Simulation summary

O penetration into Cu(110), 1.8 O atoms per nm², from the lowest-energy adsorption site to the lowest-energy subsurface site at depth ≤ 2.15 Å by r²SCAN+rVV10 + harmonic transition-state theory on rescaled rev-vdW-DF2 geometries and vibrations -> log10 of the rate constant in s⁻¹ (200 °C) -9.0, log10 of the rate constant in s⁻¹ (300 °C) -5.2, log10 of the rate constant in s⁻¹ (400 °C) -2.5